crystal & space group & system & functional & result \\
\hline
Zr2Ti2Ge3Si5 & C2 & - & DFT (PBEsol) & electronic density of states near the Fermi level (within about 0.4 eV) 0.348 states/eV per atom \\
alpha-TiNBr & Pmmn & -0.75% biaxial strain in the (001) plane & HSEsol & theoretical band gap 1.52 eV \\
Ba2HfTe4 & I4/mmm & - & RPBE & volume per atom 39.8 A^3/atom \\
ordered ZnSe0.25Te0.75 & R3m & - & Stillinger-Weber (force field) & volume per atom 26.9 A^3/atom \\